DFT results

When interstitial B in beta-Si3N4 [P63/m] (charge +1, no free-carrier scattering, averaged over directions) is calculated with PBEsol (partly with r²SCAN force constants) + T-matrix and Boltzmann transport (remark: the same calculation in r2SCAN missed its lab check on dopants that give free carriers; the defect's scattering is probably a little low; this method makes the pure crystal's conductivity far too high), the lattice thermal conductivity at 300 K (1e17 defects/cm³) is 163 W/(m K), the lattice thermal conductivity at 300 K (1e18 defects/cm³) is 160 W/(m K), the lattice thermal conductivity at 300 K (1e19 defects/cm³) is 143 W/(m K), the lattice thermal conductivity at 300 K (1e20 defects/cm³) is 84.9 W/(m K) and the lattice thermal conductivity at 300 K (1e21 defects/cm³) is 34.5 W/(m K).

When rutile TiO2 codoped with 2 Al_Ti and 1 Mo_Ti per 8 f.u. (most stable configuration found, fully relaxed cell, orthorhombic Imm2, parent rutile axes with a ≤ b) is calculated with r²SCAN+rVV10 (remark: not checked against measurements), the lattice constant a is 4.560 Å, the lattice constant b is 4.560 Å, the lattice constant c is 2.935 Å, the volume per formula unit is 30.49 Å³ and the largest deviation of a cell angle from 90° is 1.5 degrees.

When the gas-phase unimolecular decomposition of the MoCl2(CO)2 cation to MoCl(CO)2 + Cl⁺ is calculated with ωB97M-V//ωB97X-D3(BJ) (remark: not checked against measurements; a ground state's spin is unsure), the dissociation energy at 0 K is 8.68 eV.

We ran HSE06 on r²SCAN+rVV10 geometries on the 8-formula-unit perovskite SrHfO3 cell containing 1 Sc and 1 Ta in place of Hf atoms (lowest-energy configuration found, relaxed to zero stress, space group P-1) (remark: not checked against measurements) and found that its theoretical band gap is 5.10 eV.

We ran r²SCAN+rVV10 on As-doped wurtzite AlN (4.17% anion substitution) (variable-cell relaxation to zero stress, Al48N46As2 supercell) and found that its static permittivity perpendicular to c (at fixed strain) is 8.19 and its static permittivity along c (at fixed strain) is 9.93.

We ran PBEsol on a free-standing 1.84 nm thick (100) film of CoAl [Pm-3m] (13 atomic layers, both faces Al-terminated, 300 K, current along [011]) (remark: not checked against measurements) and found that its ballistic conductance per width (Fermi level shifted by -0.2 eV) is 11.0 G₀/nm, its ballistic conductance per width (Fermi level shifted by -0.1 eV) is 11.4 G₀/nm, its ballistic conductance per width (Fermi level shifted by +0.1 eV) is 14.9 G₀/nm and its ballistic conductance per width (Fermi level shifted by +0.2 eV) is 19.2 G₀/nm.

When the gas-phase dissociative ionization e⁻ + SiFBr → SiBr⁺ + F + 2 e⁻ is calculated with ωB97M-V//ωB97X-D3(BJ) (remark: not checked against measurements), the thermochemical threshold energy at 0 K is 13.44 eV.

We ran transition-state theory on rev-vdW-DF2//r²SCAN+rVV10 on the reaction SiH3CH3(g) → SiH2CH3* + H* (dissociative adsorption; SiH2CH3 goes to the Si atom and H to the Ge atom) at the two atoms of one dimer (bare Si and bare Ge) on clean Si0.5Ge0.5(001)-(2×1) strained to Si (−2.0%) (surface cell area 2.36 nm²) (remark: r2SCAN+rVV10 missed its lab check on barriers; one random arrangement of the alloy) and found that its log10 of the rate constant of crossing the barrier in s⁻¹ (from the adsorbed state, 800 °C) is 9.5 and its log10 of the rate constant of crossing the barrier in s⁻¹ (from the adsorbed state, 1000 °C) is 9.9.

We ran ωB97M-V//ωB97X-D3(BJ) on gaseous GaBr3(OMe2) (name: tribromo(dimethyl ether)gallium) and found that its Br 4p share of the extra electron's orbital in the fragmented anion is 40 %, its Ga 4s share of the extra electron's orbital in the fragmented anion is 34 %, its Ga 4p share of the extra electron's orbital in the fragmented anion is 21 %, its share of the extra electron's orbital in the fragmented anion that lies outside the free atoms' occupied shells is 5 % and its root-mean-square radius of the extra electron's orbital in the fragmented anion is 2.2 Å.

When the reaction Ru(chd)(CO)3 → Ru(chd)(CO)2* + CO* (with further changes of bonds; Ru(chd)(CO)3 = tricarbonyl(1,3-cyclohexadiene)ruthenium) on bare C54-phase TiSi2(001) (1.57 nm² surface unit cell) is calculated with r²SCAN+rVV10 (remark: other bonds change too; the slab has a lower form), the Bader charge of the reacting Si atom at the transition state is 0.38 e, the Bader charge of the reacting Ru atom at the transition state is 0.45 e and the Bader charge of the reacting C atom at the transition state is -0.15 e.

When regular In-O bond near the a-Al2O3/a-InGaZnO4 interface (2.0 Å into the amorphous InGaZnO4 from interface 1, total charge 0, reaction: In-O + NH3 → In-NH2 + H-O) is calculated with r²SCAN (remark: one path at one site in one model; the bonds that change differ from those named; an end point may not be fully relaxed; the path dips below its end; not checked against measurements), the energy of the final state relative to the neutral site alone and NH3 in the gas is 0.38 eV.

When Hf0.5Zr0.5O2 (polar orthorhombic, No. 29) doped with Al and Ta on 6.25% and 6.25% of the cation sites respectively (0 GPa, Hf14Zr14Al2Ta2O64 quasirandom supercell, single configuration) is calculated with r²SCAN+rVV10, the effective coordination number of Al is 5.7, the mean bond length of Al is 1.963 Å, the effective coordination number of Hf is 6.6, the mean bond length of Hf is 2.123 Å, the effective coordination number of Zr is 6.6 and the mean bond length of Zr is 2.139 Å.

We ran ωB97M(2)//PBE0-D3(BJ) on the gas-phase reaction InEt2(hmds) → InEt(hmds) + Et (hmds: bis(trimethylsilyl)amido) (remark: not checked against measurements) and found that its bond dissociation enthalpy at 298 K is 245.9 kJ/mol.

We ran PBE0-D3(BJ)//ωB97X-D3(BJ) on the IrCl3 + Cl⁻ channel of DEA to gaseous IrCl4 (remark: not checked against measurements) and found that its thermochemical threshold energy at 0 K is -1.17 eV.

When the initial uptake of HfCl4 after the inhibitor acetylacetone (enol) (100 Pa; a layer with a one-molecule gap in each cell wherever it stays) on bare Pt(111) versus amorphous SiO2 with 4.1 OH per nm² (precursor at 10 Pa) is calculated with transition-state theory on optB88-vdW//r²SCAN+rVV10 (no better than guessing on published processes) (remark: r2SCAN+rVV10 missed its lab check on sticking probabilities; first steps on ideal surfaces, not a film's selectivity; one patch of a glass that a learned potential made; the limits are for a further step that takes 1 s or no time; the slab has a lower form; this approach missed its lab check on selectivity; uptake on Pt(111) may be too high), the lower limit of log10 of the uptake rate on Pt(111) over that on SiO2 (250 °C) is -3.6, the lower limit of log10 of the uptake rate on Pt(111) over that on SiO2 (350 °C) is -5.6, the upper limit of log10 of the uptake rate on Pt(111) over that on SiO2 (250 °C) is 0.0 and the upper limit of log10 of the uptake rate on Pt(111) over that on SiO2 (350 °C) is 0.1.

When a substrate-free Hf0.5Zr0.5O2 film 6 cation layers thick, cut parallel to the (010) plane of the monoclinic P21/c crystal (cations ordered in alternating Hf and Zr planes, 1 HF per surface, in-plane cell area 27 Å²) is calculated with r²SCAN+rVV10 (remark: not checked against measurements), the mean bond length of F bound to 2 cations (at the surface) is 2.11 Å, the mean Bader charge of F bound to 2 cations (at the surface) is -0.75 e, the mean bond length of O bound to 2 cations (at the surface) is 2.01 Å, the mean Bader charge of O bound to 2 cations (at the surface) is -1.23 e, the mean bond length of O bound to 3 cations (at the surface) is 2.14 Å and the mean Bader charge of O bound to 3 cations (at the surface) is -1.31 e.

We ran ωB97X-D3(BJ) on the SiHCl2CH2CH3···Al(C2H5)2Cl product complex formed by gas-phase ligand exchange between SiHCl3 and Al(C2H5)3 (spin singlet) and found that its Si-Cl distance (bond that the reaction breaks) is 3.38 Å, its Si-Cl Mayer bond order (bond that the reaction breaks) is 0.06, its Al-C distance (bond that the reaction breaks) is 4.33 Å, its Al-C Mayer bond order (bond that the reaction breaks) is 0.00, its Si-C distance (bond that the reaction forms) is 1.85 Å and its Si-C Mayer bond order (bond that the reaction forms) is 1.12.

We ran r²SCAN on amorphous In-Ga-Zn oxide (In:Ga:Zn = 1:3:2) (remark: a learned potential made the glass) and found that its share of linked metal-oxygen polyhedra that share a corner is 86 %, its share of linked metal-oxygen polyhedra that share an edge is 14 % and its share of linked metal-oxygen polyhedra that share a face is 0 %.

When SiClCH3* → CH3* + SiCl* on the Si-terminated TiSi(210) surface (b < c < a) is calculated with RPBE//rev-vdW-DF2 (remark: not checked against measurements), the reaction energy (each species adsorbed separately) is 0.96 eV.

When cyclo[CCHCH(O)CHCHCH]* → cyclo[CCCH(O)CHCHCH]* + H* on Mo(110) is calculated with optB88-vdW//rev-vdW-DF2 (remark: the same calculation in rev-vdW-DF2 missed its lab check), the activation barrier from the adsorbed reactant is 1.17 eV.

When Co(PF3)3 adsorbed on Co/Si-terminated CoSi2(110) is calculated with optB88-vdW//rev-vdW-DF2 (remark: the same calculation in rev-vdW-DF2 missed its lab check), the formation energy (against Co(s), HF(g), PH3(g) and H2(g)) is -8.11 eV.

When a surface Al atom (bonded to 3 N, and to Cl of the adsorbate; 0.1 Å above the adsorbate-free surface's top heavy atom) beside reacted SiCl4 (split into Cl3Si (on Al and N) and Cl (on Al)) on bare AlN(10-10) (coverage 1.08 per nm²) is calculated with r²SCAN ΔSCF on r²SCAN+rVV10 geometries (remark: its lab check passed, but had no case like this; other products may be lower), the core-level Al 2p3/2 binding-energy shift (relative to the substrate's own line) is 1.20 eV, the initial-state part of the Al 2p3/2 shift (relative to the substrate's own line) is 1.04 eV and the final-state (screening) part of the Al 2p3/2 shift (relative to the substrate's own line) is 0.16 eV.

When Rh(CH2CHCH2)(CO)2* + H* → Rh(CO)2* + CH3CHCH2* on Rh(211) is calculated with r²SCAN+rVV10//rev-vdW-DF2 (remark: this method puts whole depositions too far uphill; the slab's lower magnetic state isn't used), the reaction energy (each species adsorbed separately) is 0.12 eV.

We ran CCSD(T)//PBE0-D3(BJ) on the gas-phase reaction MoCp2H2 + NH3 → MoCpH2(NH2) + CpH (remark: not checked against measurements; a ground state's spin is unsure) and found that its reaction enthalpy at 298 K is 228.6 kJ/mol.

When a free-standing HfO2 slab (parent phase: polar orthorhombic Pca21, orientation: (111), cation layers: 3) (bare slab, in-plane cell relaxed, areas taken before relaxation, polar axis [001]) is calculated with one-shot HSE06 on r²SCAN+rVV10 orbitals and geometries (remark: not checked against measurements), the energy of the crystal that it was cut from relative to the bulk monoclinic (P21/c) phase is 71.9 meV per cation.

When the gas-phase ion-pair formation e⁻ + ReO2Me → Re(O)Me⁺ + O⁻ + e⁻ is calculated with PBE0-D3(BJ)//ωB97X-D3(BJ) (remark: not checked against measurements; a ground state's spin is unsure), the thermochemical threshold energy at 0 K is 13.56 eV.

We ran HSE06 ΔSCF on r²SCAN+rVV10 geometries on an F atom (bonded to Si of the surface) of reacted F2 (split into F (on Si) and FHO (with OH from the slab, with no bond to the surface)) on α-cristobalite SiO2(101) with 4.9 Q³ silanols/nm² (surface coverage 0.61 nm⁻²) (remark: its lab check passed, but had no case like this; other products may be lower) and found that its core-level F 1s binding energy (from the vacuum level of the adsorbate-free surface, calibrated to one measured line) is 692.40 eV.

When the recoil ejection of SiF3 from the surface of Si(111), with one H on each top Si atom, then modified (added HF: 3.5 per nm²) (kick along the outward normal to the group SiF3 as a whole, which has 1 Si-Si bond to the surface and whose Si lies 0.93 Å below the highest atom, 1.15 nm² cell at 0 K) is calculated with r²SCAN (remark: this method missed its lab check on differences between elements' cohesive energies), the frozen-atom removal energy (to take neutral SiF3 far away with every atom frozen) is 3.17 eV.

We ran LAK on r²SCAN geometries on an O atom (bonded to 1 In, 1 Ga and 1 Zn; to 1 In, 1 Ga and 2 Zn without the defect; 3.54 Å from the defect) at interstitial H (charge -1; as a hydroxyl; nearest metals Ga at 2.3 Å, Ga at 2.4 Å, Ga at 2.7 Å, Zn at 2.7 Å and Zn at 2.7 Å) in amorphous InGaZnO4 (remark: such values missed their lab check; a learned potential made the glass; the structure isn't a minimum in HSE06; it may ionize in a larger cell; metals trap two of the electrons, and in HSE06 such forms are almost never as stable as charge +1; includes a lasting rearrangement of the glass; the sign means little, as η is near 1) and found that its quadrupole coupling C_Q of ¹⁷O is 4.14 MHz.

We ran scalar-relativistic r²SCAN on an isolated neutral Nb–Au atom pair (Φ = V/VC, with VC the bare-nucleus Coulomb repulsion, lowest electronic state found) (remark: not checked against measurements) and found that its screening function (0.8 Å apart) is 0.0119, its screening function (0.9 Å apart) is 0.00804, its screening function (1 Å apart) is 0.00547, its screening function (1.1 Å apart) is 0.00374, its screening function (1.2 Å apart) is 0.00257 and its screening function (1.3 Å apart) is 0.00177.

When the gas-phase dissociative ionization e⁻ + MoO2EtCl → MoO2Cl + C2H5⁺ + 2 e⁻ is calculated with CCSD(T)//ωB97X-D3(BJ) (remark: not checked against measurements; some of this molecule's thresholds have a large triples correction), the thermochemical threshold energy at 0 K is 10.97 eV.

When a vacancy of La in hexagonal La2O3 [P-3m1] (charge -2, spin 1/2, about Cs symmetry, nucleus: La with 7 O at 2.31 to 2.79 Å, 2.73 Å from the atom with the most spin, mean of 2 alike) is calculated with DD-PBE0 on HSE06 geometries (remark: this charge is never the stable one; the state is in doubt; the isotropic part lacks core polarization), the isotropic ¹³⁹La hyperfine coupling a is -7.02 MHz and the axial ¹³⁹La hyperfine coupling b (A∥ = a + 2b) is 5.98 MHz.